the aqueous cleavage of the Si-O bond of Si(OSiH3)F2-OSiH3 (a cluster model of SiO2) by water (helped by F⁻), 3 further explicit waters, etchant at 1 mol/L, associative path by r2SCAN-D4/SMD//B3LYP-D4 (remark: this method missed its lab check) -> Gibbs free energy of the product complex relative to the separated reactants at 25 °C 16.1 kJ mol⁻¹
aqueous reaction Si(NH2)3-NHSiH3 + H2F3⁻ (Si–N scission, SiN_x cluster model), associative attack at 1 molar etchant, with 3 more water molecules included explicitly by PBE0-D3(BJ)/SMD//B3LYP-D4 (remark: this method missed its lab check) -> Gibbs free energy of the product complex relative to the separated reactants at 25 °C -67.2 kJ mol⁻¹
H2SO4-facilitated water attack on cluster-modeled SiO2 (Si(OH)F2-OSiH3) with Si-O bond rupture in an aqueous medium, 3 more waters included explicitly, 1 mol dm⁻³ etchant with its components already associated, proceeds associatively by ωB97M-V/SMD//B3LYP-D4 (remark: this method missed its lab check) -> Gibbs free energy of the product complex relative to the separated reactants at 25 °C 35.8 kJ mol⁻¹
acid-assisted Si–F hydrolysis of Si(OH)2F-F in water (acid: H3O⁺), associative attack at 1 molar etchant, with 3 more water molecules included explicitly by LC-ωPBE-D3(BJ)/SMD//B3LYP-D4 (remark: this method missed its lab check; probably too high, as the hydronium must stay beside the bond) -> Gibbs free energy of the product complex relative to the separated reactants at 25 °C 60.5 kJ mol⁻¹
attack of HF2⁻(aq) that breaks the Hf–O bond of HfF3-OSi(OH)3 (a cluster representing hafnium silicate), 3 extra explicit H2O, [etchant] = 1 M, incoming ligand coordinates to the metal first by LC-ωPBE-D3(BJ)/SMD//B3LYP-D4 (remark: this method missed its lab check; includes the metal's uptake of water; the metal may hold too few waters; forms with a further bridge, which can be much lower, were left out) -> Gibbs free energy of the product complex relative to the separated reactants at 25 °C -133.6 kJ mol⁻¹
the aqueous cleavage of the B-N bond of B(OH)2-NHB(NH2)2 (a cluster model of boron nitride) by H3PO4, 3 further explicit waters, etchant at 1 mol/L, associative path by LC-ωPBE-D3(BJ)/SMD//B3LYP-D4 (remark: this method missed its lab check) -> Gibbs free energy of the product complex relative to the separated reactants at 25 °C -29.2 kJ mol⁻¹
Ga–O bond cleavage in the gallium silicate cluster model Ga(OH)2(H2O)–OSi(OH)3 by HF with H3O⁺ in aqueous solution, reactants plus 3 explicit H2O, preformed etchant complex conc. 1 M, incoming group attaches to the metal first by LC-ωPBE-D3(BJ)/SMD//B3LYP-D4 (remark: this method missed its lab check; includes the metal's uptake of water; the metal may hold too few waters; forms with a further bridge, which can be much lower, were left out) -> Gibbs free energy of the product complex relative to the separated reactants at 25 °C -28.6 kJ mol⁻¹
aqueous cleavage of the Si-O bond of Si(OSi(OH)3)2F-OSi(OH)3 (a cluster model of SiO2) by HF2⁻, associative attack at 1 molar etchant, with 3 more water molecules included explicitly by LC-ωPBE-D3(BJ)/SMD//B3LYP-D4 (remark: this method missed its lab check) -> Gibbs free energy of the product complex relative to the separated reactants at 25 °C 11.8 kJ mol⁻¹